First-principles data

- Ir2V [I41/amd], (001) surface plane, d_slab = 5.8 Å: DFT (PBEsol) workfunction 5.15 eV
- Ga2ZrSc2 [P4/mbm]: PET-OMAD-S (machine-learned potential) bulk modulus K 79 GPa